First-principles data

Formula & Symmetry & System & Theory & Remark & (+1/+2) defect level above the top of the valence band [eV] & (+1/+2) defect level below the bottom of the conduction band [eV] & (0/+1) defect level above the top of the valence band [eV] & (0/+1) defect level below the bottom of the conduction band [eV] \\
\hline
rock-salt PbSe & Fm3̄m, no. 225 & zirconium substitutional on lead & DD-RSH-CAM + a hydrogenic model with r²SCAN's band mass & spin-orbit coupling matters here, and is left out; less sure for a partly filled d or f shell; this method missed its lab check & 0.54 & 0.00 & 0.54 & 0.00 \\